- gallium mononitride (GaN), F at an interstitial site next to an Al substitutional on Ga, Cs-symmetric defect, net charge +1: r2SCAN F-N bond distance at the defect site 1.533 Å, Al-F bond distance at the defect site 1.799 Å, total spin magnetic moment 0 Bohr magnetons
- TiN(111), with a full layer of O in the places of the next N, and H on one O in three, F atom (in F2N; bonded to N, and to Ti of the surface) of reacted NF3 (split into F2N (on Ti) and F (on Ti)), coverage 1.08 per nm²: r²SCAN+rVV10 (remark: an idealized termination; other products may be lower) r(F-N) 1.49 Å, fluorine–titanium bond distance to the surface 2.20 Å, vertical offset Δz from the highest non-H atom of the pre-adsorption surface 2.4 Å